r2SCAN run on cubic MgFeRhIr in F-43m, cubic finished: interband ε2 at 3 eV = 18, interband ε2 at 5 eV = 5.9
r2SCAN run on TbRu2Si2 in I4/mmm finished: interband ε2 at 3 eV = 10, interband ε2 at 5 eV = 9.5
r2SCAN run on tetragonal La2ZnGa in P4/mmm, tetragonal finished: interband ε2 at 0.5 eV = 34, interband ε2 at 0.75 eV = 32, interband ε2 at 1 eV = 42, interband ε2 at 1.25 eV = 43, interband ε2 at 1.5 eV = 32, interband ε2 at 2 eV = 22
r2SCAN run on orthorhombic La2PtCuZn4 in Amm2, orthorhombic finished: interband ε2 at 3 eV = 11, interband ε2 at 5 eV = 6.9
r2SCAN run on tetragonal Sc2Pd4GaAl in P4/mmm, tetragonal finished: interband ε2 at 3 eV = 7.6, interband ε2 at 5 eV = 9.3
r2SCAN run on orthorhombic TiMnFe in Imma, orthorhombic finished: interband ε2 at 0.5 eV = 48, interband ε2 at 0.75 eV = 55, interband ε2 at 1 eV = 41, interband ε2 at 1.25 eV = 31, interband ε2 at 1.5 eV = 34, interband ε2 at 2 eV = 30
r2SCAN run on tetragonal CsNaAu in I4/mmm, tetragonal finished: interband ε2 at 3 eV = 5.7, interband ε2 at 5 eV = 2.9
r2SCAN run on orthorhombic Mg4Ga in Imma, orthorhombic finished: interband ε2 at 3 eV = 4.9, interband ε2 at 5 eV = 0.78